{"formula": "Ru(0001), with a quarter layer of O in hcp hollows (2×2)", "case": "surface O atom (bonded to 2 Ru, and to Si of the adsorbate; 0.6 Å above the adsorbate-free surface's top heavy atom) beside reacted SiMeCl3 (split into CH3ClSi (on O and Ru) and 2 × Cl (on Ru)), coverage 0.99 per nm²", "xc": "r²SCAN+rVV10", "remark": "other products may be lower", "smallest bonded O–Ru distance [Å]": 2.14, "max. O-Ru bond distance [Å]": 2.30, "d(O–Si_ads) [Å]": 1.66}